Calculated properties

* hexagonal AlB2 (space group P6/mmm, no. 191): HSE06 (remark: doubtful: it includes the strain energy of another functional's geometry) formation energy -0.05 eV/atom [experiment: formation enthalpy -66.94 kJ/mol, or -0.2313 eV/atom (298 K)]
* Mg3ZnNi2In3 (space group P-62m): PBEsol formation energy -0.09 eV/atom
* tetragonal BaAuZnGe2 (space group I4mm, no. 107): PBEsol formation energy -0.47 eV/atom
* trigonal HfPd2P2 (space group P-3m1, no. 164): LAK formation energy -0.71 eV/atom
* monoclinic Cs3In2I5 (space group C2/m, no. 12): PBEsol formation energy -1.22 eV/atom
* trigonal ReTiMoS6 (space group P3m1, no. 156): MS-B86bl (remark: doubtful: it includes the strain energy of another functional's geometry) formation energy -0.64 eV/atom
* trigonal TaMoInC (space group P-3m1, no. 164): LDA formation energy -0.27 eV/atom
* rhombohedral ordered In0.6Ga0.4N (space group R3m, no. 160): r²SCAN+SOC (remark: doubtful: it includes the strain energy of another functional's geometry) formation energy -0.23 eV/atom